First-principles data

Task: estimate the PBE0-D3(BJ) on r²SCAN+rVV10 geometries result for the reaction Si-O + H2 → Si-H + H-O of one molecule with one Si-O bond in amorphous-phase ZrSiO4 (one site chosen for a low-lying TS, bond length 1.61 Å, attacked Si neighbors: 4 O, leaving O neighbors: 1 Si + 1 Zr, Si–O–Zr angle: 126°) (remark: a learned potential made the glass; the attacked bond doesn't fully break).
Answer: calculated gamma-point energy gap of the simulation cell at the TS geometry 5.31 eV and calculated zone-centre energy gap of the cell at the product geometry 6.22 eV

Q: What does LDA on r²SCAN+rVV10 geometries give for a free-standing (101) film of 6 cation layers cut from tetragonal (P42/nmc) Hf0.5Zr0.5O2 (indexed on a 3.6 × 3.6 × 5.2 Å cell, Hf and Zr in alternate planes, bare, doped with 1 Ba for Hf and 1 O vacancy per 45 Å² cell, dopants in the outermost cation layer) (remark: the same calculation in r2SCAN+rVV10 missed its lab check; the doped film is only metastable; includes the doped film's leaving its phase with the dopants in the middle)?
A: The segregation energy of barium relative to its mid-film position, negative means favorable is -2.449 eV per Ba.

Task: estimate the G0W0@ωB97X-D3(BJ)//ωB97X-D3(BJ) result for gaseous NbEtCl4 (name: tetrachloro(ethyl)niobium) (remark: not checked against measurements).
Answer: binding energy of occupied level 13, counted from the highest, with levels of like energy grouped 15.4 eV, binding energy of occupied level 14, counted from the highest, with levels of like energy grouped 16.2 eV, binding energy of occupied level 15, counted from the highest, with levels of like energy grouped 20.7 eV, binding energy of occupied level 16, counted from the highest, with levels of like energy grouped 24.6 eV, binding energy of occupied level 17, counted from the highest, with levels of like energy grouped 24.6 eV and binding energy of occupied level 18, counted from the highest, with levels of like energy grouped 25.1 eV

Q: What does DFT-PBEsol give for the band of the antisymmetric Mo-O stretch of O bonded to Hf and Mo (2 modes per cell) at the reacting site before the step O-MoO2Cl* + H2O → O-MoO2(OH)* + HCl (earlier: MoO2Cl2 binds at O-H and loses Cl as HCl) on hydroxylated (-111) face of monoclinic-phase HfO2 with singly coordinated OH at 2.3 nm⁻² and bridging OH at 2.3 nm⁻² (lateral cell size 1.3 nm²) (remark: not checked against measurements)?
A: The IR band intensity per simulation cell (electric field along the surface normal) is 27 km/mol.

Task: estimate the DFT-r2SCAN result for substitutional P on the Si site at a pure-edge threading dislocation (b = a) in carborundum (SiC) (P6_3mc, hexagonal) (4H polytype, b = 1/3⟨11-20⟩, line direction [0001], slip plane (1-100), lowest-energy core found, defect spacing 10.1 Å along the line).
Answer: nearest-neighbor distance of P in bulk, q = +1 1.82 Å and Löwdin atomic charge on P in the bulk (q = +1) 1.30 e

Task: estimate the HSE06 + one-dimensional multiphonon theory result for aluminum incorporated on the silicon sublattice paired with arsenic incorporated on the silicon sublattice in α-quartz silicon dioxide (P3_221, trigonal) (total magnetization (μB): 0 for q = 0, 1 for q = -1) (remark: one charge is never the lowest (negative U); other routes probably dominate; such values missed their lab check badly, and real capture can be far faster).
Answer: σp (direct multiphonon, 300 K, q = -1) 2.6e-24 cm², σp (direct multiphonon, 450 K, q = -1) 2.1e-23 cm², direct multiphonon hole capture coefficient at 300 K for the defect in charge state -1 1.5e-17 cm³/s and apparent activation energy Eσ for hole capture at charge -1, from the cross-section near 300 K 0.10 eV

Q: What does HSE06 on r²SCAN geometries give for an O atom (bonded to 2 In and 2 Zn; 3.88 Å from the defect) at interstitial H (charge -1; as H on metal; nearest metals Zn at 1.6 Å, In at 2.2 Å, Zn at 2.4 Å, Zn at 3.1 Å and In at 3.3 Å) in a-InZnO (In:Zn = 1:2) (remark: such values missed their lab check; a learned potential made the glass; usually not the lowest form at this charge)?
A: The C_Q (e²qQ/h) of ¹⁷O is -1.31 MHz.

Task: estimate the HSE06-D3(BJ)//r²SCAN+rVV10 result for the reaction Al(CH3)3(g) + H* → Al(CH3)2* + CH4(g) (exchange with a surface group; the molecule's C atom bonds to the surface group's H atom, and the rest of the molecule stays on the surface) at a surface N adatom on H-covered InN(0001)-2×2 with N adatoms (1.30 nm² cell) (remark: not checked against measurements).
Answer: transition-state energy relative to an intermediate 1.86 eV, TS energy vs. separated reactants -1.00 eV and reverse reaction barrier measured from an intermediate 1.23 eV

Task: estimate the ωB97M-V/SMD//B3LYP-D4 with 12 explicit outer waters plus a DLPNO-CCSD(T) correction found without them result for complex formation in water (C2H2O4 + [Ge(C2O4)(OH)4]²⁻ → [Ge(C2O4)2(OH)2]²⁻ + 2 H2O) (ligand, in any protonation state: oxalate) (remark: not checked against measurements, and ωB97M-V/SMD's mean absolute error on binding constants is 2.5 log units).
Answer: log K at 25 °C 12.4

Task: estimate the transition-state theory with Eckart tunneling on PBE0-D3(BJ)//ωB97X-D3(BJ) result for the gas-phase proton-transfer reaction Ti(NH2)3F + NH3 → Ti(NH2)4 + HF (remark: the same calculation in ωB97M-V missed its lab check on rates).
Answer: log10 rate constant (cm3 molecule-1 s-1, 100 °C, high-P limit) -25.5, log10 rate constant (cm3 molecule-1 s-1, 200 °C, high-P limit) -22.1, log10 rate constant (cm3 molecule-1 s-1, 300 °C, high-P limit) -20.3 and log10 rate constant (cm3 molecule-1 s-1, 400 °C, high-P limit) -19.2

Task: estimate the r²SCAN-D4//ωB97X-D3(BJ) result for the gas-phase dissociation SbH2(OSiMe3) → SbH2 + OSiMe3 (remark: not checked against measurements).
Answer: ΔE_diss(0 K) 3.20 eV

Task: estimate the harmonic transition-state theory on RPBE//rev-vdW-DF2 result for the reaction Hf(NH2)CpCl3* → Hf(HCl)Cp(NH)Cl2* on Hf/N-terminated HfN(100) (remark: the path's real top is probably higher; probably too high; only an estimate, as no saddle converged).
Answer: log₁₀ of the forward rate constant kf (s⁻¹) at 200 °C -11.5, log₁₀ of the forward rate constant kf (s⁻¹) at 300 °C -6.9 and log₁₀ of the forward rate constant kf (s⁻¹) at 400 °C -3.7